Simulation summary

TaCl5 adsorbed on fluorinated monoclinic ZrO2(-111), with 18.0 F per nm², coverage 0.75 per nm², intact by r²SCAN+rVV10 (remark: the surface is metastable, as it has a lower form; a bond of the surface opens) => shortest bond length between an Cl atom of the adsorbate and an Zr atom of the surface 2.65 Å, shortest bond length between an Ta atom of the adsorbate and an F atom of the surface 2.12 Å, maximum adsorption-induced Ta–Cl bond length change 0.254 Å